Relaxed structures from a DFT study of interstitial F at the As core of the 90° Shockley partial in GaAs (F-43m)

They can include metastable forms and reference structures, such as a clean host or a free molecule. Learned potentials proposed many of the starting structures, and made any amorphous part.

The defect in the dipole's cell (As288FGa288, charge -2, net moment 1 μB), relaxed in r2SCAN:
577
Lattice="19.6274 -19.6999 0.0151 21.968 19.6999 -0.0305 0 0 16.0337" pbc="T T T"
Ga 22.718 -15.998 0.009
As 22.622 -13.54 0.008
Ga 17.997 -12.715 0.011
As 17.967 -10.253 0.008
As 10.974 -10.241 0.009
As 24.879 -10.234 0.003
Ga 20.286 -9.437 0.008
As 20.321 -6.979 0.011
As 27.204 -6.985 0.006
Ga 22.638 -6.153 0.01
Ga 29.507 -6.183 0.023
Ga 8.595 -6.112 0.013
Ga 15.702 -6.14 0.001
As 8.504 -3.656 0.015
As 15.829 -3.684 -0.002
As 22.754 -3.698 0.014
As 29.556 -3.736 0.019
Ga 3.813 -2.865 0.01
Ga 18.189 -2.871 0.006
Ga 25.071 -2.86 0.008
As 18.526 -0.427 0.006
As 25.408 -0.419 -0.005
Ga 1.108 0.411 0.023
Ga 20.847 0.416 -0.007
As 28.143 2.836 -0.014
As 35.435 2.832 0.002
As 21.142 2.865 0.003
As 14.359 3 -0.006
Ga 30.535 3.62 0.047
Ga 16.643 3.748 0.005
Ga 23.477 3.699 0.003
Ga 37.749 3.7 -0.009
As 30.587 6.111 0.005
As 16.713 6.182 0.008
As 23.585 6.157 0.001
Ga 19.008 6.987 0.001
Ga 25.916 6.973 0.004
As 12.134 9.414 -0.011
As 19.027 9.432 0.001
As 25.949 9.436 -0.003
Ga 14.43 10.211 0.028
Ga 21.324 10.262 -0.008
Ga 28.274 10.262 0.004
As 21.285 12.715 -0.014
As 28.247 12.727 -0.011
Ga 16.696 13.455 -0.017
Ga 23.586 13.542 -0.017
As 23.481 15.996 -0.028
Ga 18.858 16.8 -0.019
As 3.453 -0.415 0.075
Ga 7.91 0.399 0.057
As 14.406 12.648 0.068
Ga 31.862 -2.998 0.198
Ga 13.886 0.618 0.274
As 32.436 -0.618 0.669
Ga 11.642 0.611 1.305
As 34.75 -0.679 1.615
Ga 12.178 -6.048 1.942
As 12.24 -3.566 1.852
As 10.968 2.932 1.897
Ga 8.703 7.014 1.948
As 16.983 -16.846 2.005
Ga 19.275 -15.998 2.013
As 19.166 -13.541 2.011
As 26.045 -13.505 1.99
Ga 14.468 -12.743 2.011
Ga 21.47 -12.719 2.01
As 14.465 -10.259 2.006
As 21.439 -10.262 2.009
As 28.306 -10.256 1.992
Ga 30.617 -9.502 2.004
Ga 9.814 -9.385 2.023
Ga 16.799 -9.434 2.014
Ga 23.74 -9.431 2.011
As 30.605 -7.078 2.011
As 16.838 -6.965 2.021
As 23.771 -6.98 2.011
As 9.827 -6.892 2.013
Ga 19.174 -6.155 2.017
Ga 26.078 -6.163 2.008
As 5.028 -3.668 2.023
As 19.297 -3.696 2.026
As 26.172 -3.711 2.007
Ga 35.116 -3.077 2.005
Ga 21.633 -2.863 2.015
Ga 28.477 -2.893 2.018
Ga 14.684 -2.809 1.982
As 28.833 -0.452 1.954
As 21.921 -0.413 2.017
Ga 17.498 0.407 2.039
Ga 24.26 0.423 1.979
As 4.237 2.871 1.998
As 17.717 2.864 2.009
As 24.626 2.869 2.006
Ga 34.106 3.617 1.992
Ga 20.022 3.692 2.011
Ga 27.007 3.669 2.01
Ga 6.489 3.754 1.961
Ga 13.211 3.82 1.972
As 20.131 6.148 2.006
As 27.084 6.141 2.009
As 34.09 6.11 1.971
As 13.27 6.239 2.004
Ga 29.436 6.94 2.03
Ga 15.576 6.983 2.012
Ga 22.441 6.983 2.006
As 15.584 9.417 2.024
As 22.475 9.441 2
As 29.462 9.432 2.008
Ga 17.875 10.237 2.007
Ga 24.79 10.27 2
As 17.839 12.68 2.002
As 24.764 12.731 1.992
Ga 20.121 13.525 1.992
Ga 27.08 13.571 1.997
As 20.016 15.971 1.982
Ga 22.291 16.814 1.974
As 21.969 19.266 1.982
Ga 32.888 -6.284 2.114
Ga 7.346 -2.789 2.062
As 15.207 -0.4 2.064
Ga 4.652 0.422 2.063
Ga 39.263 0.38 2.054
As 31.667 2.831 2.076
As 32.841 -3.855 2.234
As 7.036 -0.336 2.202
Ga 31.152 0.438 2.502
As 11.754 -0.36 3.634
F 33.128 0.862 3.698
Ga 35.04 0.533 3.755
Ga 11.191 -2.749 3.913
As 37.955 -0.43 3.919
Ga 27.659 0.378 3.9
Ga 9.856 3.804 3.926
As 9.846 6.235 3.945
As 20.437 -16.834 4.014
Ga 22.724 -16 4.02
As 15.671 -13.553 4.008
As 22.616 -13.548 4.014
Ga 17.99 -12.724 4.011
Ga 24.906 -12.723 4.009
As 10.977 -10.253 4.021
As 17.969 -10.262 4.012
As 24.863 -10.278 4.011
Ga 27.159 -9.477 4.002
Ga 13.302 -9.386 4.002
Ga 20.288 -9.443 4.013
As 20.327 -6.986 4.014
As 27.155 -7.047 4.012
As 13.322 -6.897 3.982
Ga 29.465 -6.33 4.015
Ga 22.641 -6.154 4.013
Ga 15.679 -6.11 4.023
Ga 8.673 -5.997 4.024
As 29.443 -3.921 4.006
As 36.283 -3.771 4.018
As 22.758 -3.7 4.012
As 15.774 -3.644 4.036
As 8.7 -3.49 4.029
Ga 3.787 -2.878 4.016
Ga 18.156 -2.852 4.028
Ga 25.075 -2.874 4.005
As 3.453 -0.423 4.016
As 25.342 -0.422 3.988
Ga 1.131 0.407 3.994
As 28.148 2.816 4.032
As 14.284 2.869 3.961
As 21.151 2.868 4.016
As 35.405 2.932 3.961
As 7.573 3 3.99
Ga 16.581 3.679 4.007
Ga 23.485 3.702 4.009
Ga 37.764 3.679 3.965
As 16.684 6.133 4.013
As 23.596 6.165 4.008
Ga 12.137 7.02 4.006
Ga 18.984 6.956 4.009
Ga 25.929 6.989 4.008
Ga 32.933 6.953 3.999
As 12.13 9.445 4.012
As 19.016 9.407 4.006
As 25.97 9.46 4.002
Ga 14.441 10.198 4.035
Ga 21.312 10.248 4.005
Ga 28.302 10.303 4.004
As 21.276 12.702 3.996
As 28.307 12.788 3.995
Ga 16.695 13.487 4.012
Ga 23.576 13.531 3.994
As 23.463 15.983 3.983
Ga 18.892 16.888 3.97
As 18.502 -0.409 4.093
Ga 14.052 0.396 4.051
Ga 20.845 0.418 4.051
Ga 30.571 3.605 4.119
As 30.592 6.1 4.065
As 14.428 12.624 4.069
Ga 31.645 -3.027 4.249
Ga 8.072 0.611 4.29
As 31.06 -0.644 4.813
Ga 10.309 0.602 5.328
As 28.794 -0.649 5.809
Ga 39.233 0.37 5.849
As 34.804 -0.499 5.921
As 10.94 2.925 5.908
As 16.956 -16.854 6.004
Ga 19.257 -16.011 6.013
As 19.155 -13.55 6.017
As 26.043 -13.503 6.027
Ga 14.503 -12.707 6.011
Ga 21.461 -12.73 6.02
As 21.428 -10.273 6.02
As 28.309 -10.258 6.007
As 14.483 -10.236 6.002
Ga 30.611 -9.479 6.034
Ga 9.815 -9.388 6.026
Ga 16.814 -9.426 6.014
Ga 23.729 -9.447 6.014
As 30.604 -7.052 6.042
As 16.854 -6.965 6.012
As 23.75 -7 6.02
As 9.827 -6.896 6.026
Ga 19.189 -6.153 6.018
Ga 26.055 -6.209 6.02
Ga 12.174 -6.051 6.007
As 26.11 -3.768 6.025
As 5.003 -3.699 6.012
As 19.318 -3.699 6.017
As 12.227 -3.563 6.006
Ga 28.409 -3.05 6.003
Ga 35.094 -2.953 5.986
Ga 21.657 -2.865 6.021
Ga 7.307 -2.809 6.013
As 21.988 -0.419 6.031
Ga 24.314 0.43 6.017
As 4.232 2.876 6.012
As 17.694 2.862 6.02
As 24.622 2.878 6.019
Ga 13.23 3.715 5.974
Ga 20.013 3.684 6.015
Ga 26.986 3.686 6.009
Ga 34.213 3.699 6.006
Ga 6.495 3.757 6.02
As 20.124 6.144 6.015
As 13.256 6.164 5.995
As 27.08 6.154 6.016
As 34.144 6.164 6.006
Ga 8.707 7.005 5.966
Ga 15.557 6.955 6.017
Ga 22.437 6.974 6.011
Ga 29.422 6.976 6.041
As 15.579 9.393 6.032
As 22.471 9.432 6.008
As 29.455 9.455 6.017
Ga 17.873 10.218 6.01
Ga 24.786 10.257 6.006
As 17.846 12.66 6.002
As 24.754 12.715 5.998
Ga 20.122 13.531 5.997
Ga 27.068 13.548 5.994
As 20.016 15.981 5.975
Ga 22.293 16.824 5.986
As 21.981 19.28 5.964
Ga 32.902 -6.29 6.082
As 32.877 -3.862 6.15
Ga 14.638 -2.781 6.062
As 6.753 -0.4 6.095
Ga 4.473 0.412 6.054
Ga 17.313 0.418 6.087
As 31.904 2.802 6.129
As 14.921 -0.331 6.206
Ga 32.559 0.399 6.412
As 10.201 -0.385 7.637
Ga 10.814 -2.773 7.913
As 38.25 -0.434 7.943
Ga 35.95 0.388 7.859
Ga 9.871 3.774 7.928
As 20.428 -16.829 8.021
Ga 22.717 -15.999 8.025
As 15.677 -13.538 8.019
As 22.621 -13.54 8.024
Ga 17.996 -12.716 8.023
Ga 24.903 -12.678 8.019
As 17.968 -10.253 8.024
As 10.978 -10.245 8.035
As 24.879 -10.235 8.021
Ga 13.313 -9.416 8.011
Ga 20.288 -9.436 8.025
Ga 27.184 -9.431 8.011
As 20.325 -6.977 8.028
As 27.205 -6.986 8.025
As 13.355 -6.941 7.99
Ga 22.644 -6.151 8.029
Ga 29.513 -6.195 8.045
Ga 8.595 -6.112 8.032
Ga 15.704 -6.139 8.019
As 36.243 -3.801 7.982
As 8.504 -3.656 8.033
As 15.832 -3.683 8.016
As 22.767 -3.693 8.032
As 29.568 -3.743 8.042
Ga 3.813 -2.865 8.029
Ga 18.193 -2.869 8.026
Ga 25.091 -2.865 8.034
As 18.535 -0.425 8.026
As 25.501 -0.423 7.969
Ga 1.109 0.411 8.029
Ga 20.861 0.416 8.018
Ga 27.899 0.4 7.954
As 28.189 2.848 7.992
As 35.438 2.826 7.99
As 7.628 2.881 8
As 21.145 2.866 8.022
As 14.358 3.001 8.012
Ga 23.48 3.699 8.023
Ga 37.751 3.697 7.984
Ga 16.64 3.751 8.023
As 30.599 6.107 8.036
As 9.84 6.207 7.966
As 16.711 6.185 8.026
As 23.586 6.157 8.02
Ga 12.137 6.985 7.997
Ga 19.005 6.989 8.019
Ga 25.918 6.969 8.022
Ga 32.933 6.965 8.01
As 12.132 9.414 8.01
As 19.026 9.434 8.019
As 25.949 9.433 8.015
Ga 14.435 10.196 8.035
Ga 21.323 10.264 8.012
Ga 28.274 10.262 8.024
As 21.284 12.716 8.004
As 28.247 12.727 8.008
Ga 16.695 13.462 7.998
Ga 23.585 13.544 8.003
As 23.48 15.997 7.992
Ga 18.86 16.802 7.979
As 3.453 -0.415 8.094
Ga 7.91 0.399 8.074
Ga 30.598 3.615 8.073
As 14.414 12.627 8.067
Ga 31.886 -3.016 8.208
Ga 13.883 0.62 8.293
As 32.444 -0.628 8.685
Ga 11.641 0.612 9.324
As 34.734 -0.624 9.729
As 12.241 -3.566 9.869
As 10.967 2.933 9.915
As 16.976 -16.822 10.017
Ga 19.28 -15.991 10.026
As 19.168 -13.536 10.026
As 26.045 -13.504 10.008
Ga 14.469 -12.749 10.025
Ga 21.473 -12.715 10.026
As 14.466 -10.263 10.022
As 21.442 -10.259 10.026
As 28.306 -10.253 10.012
Ga 30.614 -9.496 10.026
Ga 9.816 -9.385 10.043
Ga 16.8 -9.435 10.031
Ga 23.744 -9.427 10.028
As 30.605 -7.071 10.04
As 16.841 -6.965 10.038
As 23.777 -6.976 10.03
As 9.828 -6.893 10.031
Ga 19.179 -6.153 10.034
Ga 26.084 -6.159 10.029
Ga 12.178 -6.048 9.959
As 5.028 -3.667 10.04
As 19.308 -3.693 10.042
As 26.19 -3.706 10.035
Ga 35.123 -3.041 10.001
Ga 21.648 -2.859 10.034
Ga 14.684 -2.809 9.999
As 28.822 -0.456 10.021
As 21.977 -0.412 10.021
Ga 24.342 0.417 9.988
Ga 39.279 0.423 9.974
As 4.237 2.872 10.014
As 17.716 2.866 10.026
As 24.643 2.867 10.016
Ga 34.151 3.568 10.003
Ga 20.021 3.693 10.027
Ga 27.024 3.656 10.03
Ga 6.49 3.755 9.978
Ga 13.21 3.822 9.99
As 20.13 6.149 10.022
As 27.091 6.132 10.02
As 34.101 6.075 10
As 13.27 6.24 10.022
Ga 8.702 7.016 9.966
Ga 15.576 6.985 10.031
Ga 22.439 6.982 10.023
As 15.583 9.418 10.043
As 22.474 9.441 10.018
As 29.463 9.431 10.026
Ga 17.873 10.239 10.024
Ga 24.789 10.269 10.017
As 17.835 12.684 10.018
As 24.764 12.73 10.009
Ga 20.119 13.524 10.008
Ga 27.079 13.572 10.014
As 20.008 15.975 9.991
Ga 22.287 16.814 9.991
As 21.968 19.271 9.996
Ga 32.904 -6.323 10.11
Ga 28.505 -2.909 10.057
Ga 7.346 -2.788 10.079
As 15.209 -0.399 10.08
Ga 4.652 0.424 10.079
Ga 17.499 0.409 10.055
As 31.712 2.783 10.124
Ga 29.439 6.939 10.05
As 32.887 -3.909 10.207
As 7.036 -0.335 10.22
Ga 31.117 0.389 10.428
As 11.754 -0.36 11.651
Ga 11.191 -2.748 11.929
As 38.092 -0.429 11.923
Ga 35.698 0.4 11.859
Ga 9.856 3.806 11.944
As 20.437 -16.825 12.03
Ga 22.728 -15.994 12.036
As 15.673 -13.549 12.026
As 22.619 -13.542 12.031
Ga 17.995 -12.723 12.029
Ga 24.91 -12.715 12.027
As 10.98 -10.262 12.037
As 17.971 -10.262 12.03
As 24.87 -10.268 12.03
Ga 27.166 -9.46 12.021
Ga 13.303 -9.39 12.019
Ga 20.29 -9.441 12.031
As 20.331 -6.984 12.032
As 27.169 -7.027 12.034
As 13.323 -6.899 11.999
Ga 29.473 -6.277 12.041
Ga 15.68 -6.11 12.039
Ga 22.646 -6.15 12.033
Ga 8.672 -5.995 12.04
As 36.242 -3.77 12.038
As 22.772 -3.696 12.032
As 8.701 -3.489 12.046
Ga 3.786 -2.876 12.032
Ga 18.159 -2.851 12.041
Ga 25.093 -2.867 12.04
As 3.45 -0.421 12.031
As 25.384 -0.42 12.021
Ga 1.132 0.419 12.006
Ga 27.72 0.365 12.049
As 35.408 2.848 11.995
As 14.284 2.87 11.977
As 21.154 2.867 12.026
As 7.573 3.001 12.007
Ga 16.581 3.682 12.023
Ga 23.491 3.695 12.022
Ga 37.745 3.688 11.986
As 16.682 6.136 12.032
As 9.846 6.237 11.962
As 23.598 6.159 12.021
Ga 32.938 6.94 12.015
Ga 12.137 7.022 12.024
Ga 18.984 6.956 12.025
Ga 25.93 6.983 12.02
As 12.13 9.447 12.031
As 19.014 9.408 12.022
As 25.971 9.455 12.015
Ga 21.311 10.248 12.021
Ga 28.3 10.305 12.018
As 21.274 12.704 12.013
As 28.307 12.789 12.01
Ga 16.69 13.483 12.029
Ga 23.575 13.531 12.01
As 23.459 15.985 11.999
Ga 18.855 16.818 11.989
As 29.496 -3.864 12.055
As 15.776 -3.644 12.05
As 18.516 -0.408 12.099
Ga 14.052 0.396 12.066
Ga 20.866 0.415 12.05
As 28.155 2.818 12.057
Ga 30.574 3.595 12.136
As 30.597 6.092 12.078
Ga 14.442 10.198 12.057
As 14.424 12.622 12.092
Ga 31.751 -3.028 12.196
Ga 8.073 0.612 12.306
As 31.339 -0.664 12.612
Ga 10.31 0.603 13.345
As 34.837 -0.473 13.929
Ga 39.262 0.412 13.945
As 10.941 2.926 13.925
As 16.954 -16.83 14.029
Ga 19.265 -16.002 14.034
As 19.159 -13.544 14.037
As 26.044 -13.5 14.044
Ga 14.501 -12.712 14.032
Ga 21.467 -12.723 14.037
As 21.434 -10.266 14.037
As 28.311 -10.253 14.024
As 14.482 -10.239 14.02
Ga 30.612 -9.468 14.05
Ga 9.814 -9.385 14.036
Ga 16.813 -9.428 14.032
Ga 23.736 -9.435 14.031
As 16.853 -6.967 14.028
As 23.764 -6.986 14.039
As 9.827 -6.895 14.04
Ga 19.187 -6.155 14.034
Ga 26.069 -6.174 14.039
Ga 12.174 -6.051 14.022
As 5.003 -3.698 14.027
As 19.315 -3.7 14.031
As 26.157 -3.732 14.049
As 12.228 -3.563 14.022
Ga 21.654 -2.867 14.035
Ga 28.446 -2.905 14.029
Ga 35.09 -2.94 14.031
Ga 7.307 -2.808 14.028
As 28.92 -0.526 13.959
As 21.979 -0.421 14.042
Ga 24.304 0.424 14.034
As 4.233 2.878 14.029
As 17.695 2.861 14.033
As 24.619 2.875 14.033
Ga 13.232 3.715 13.99
Ga 20.015 3.682 14.028
Ga 26.98 3.691 14.032
Ga 34.218 3.671 14.044
Ga 6.496 3.759 14.036
As 20.126 6.141 14.029
As 34.148 6.144 14.018
As 13.257 6.164 14.011
As 27.076 6.158 14.031
Ga 8.709 7.009 13.983
Ga 15.556 6.959 14.038
Ga 22.439 6.971 14.025
Ga 29.417 6.979 14.048
As 22.472 9.43 14.022
As 29.454 9.457 14.028
Ga 17.872 10.216 14.026
Ga 24.787 10.255 14.019
As 17.844 12.659 14.018
As 24.754 12.714 14.012
Ga 20.119 13.529 14.015
Ga 27.068 13.548 14.009
As 20.009 15.986 14.001
Ga 22.29 16.823 14.002
As 21.989 19.284 13.977
As 30.607 -7.041 14.059
Ga 32.904 -6.275 14.108
Ga 14.639 -2.781 14.076
As 6.752 -0.399 14.11
Ga 4.472 0.414 14.071
Ga 17.319 0.417 14.094
As 31.893 2.8 14.149
As 15.576 9.399 14.058
As 32.875 -3.849 14.176
As 14.925 -0.331 14.218
Ga 32.577 0.404 14.391
As 10.201 -0.385 15.653
Ga 10.814 -2.773 15.929
Ga 35.991 0.407 15.86
Ga 9.872 3.774 15.944
As 20.429 -16.829 16.041
As 15.677 -13.537 16.041
Ga 24.903 -12.677 16.036
Ga 13.311 -9.416 16.027
Ga 27.183 -9.429 16.027
As 13.353 -6.942 16.005
As 36.243 -3.811 16.01
As 38.273 -0.433 15.999
Ga 27.789 0.379 15.953
As 7.629 2.881 16.016
As 9.841 6.208 15.981
Ga 12.139 6.985 16.012
Ga 32.923 6.97 16.012
